{"compound": "LaY3Pd4O10", "space_group": "Pm, monoclinic", "method": "HSE06", "remark": "doubtful: it includes the strain energy of another functional's geometry", "energy of mixing from La2Pd2O5 and Y2Pd2O5 in the P42/m structure [meV/atom]": 6.682}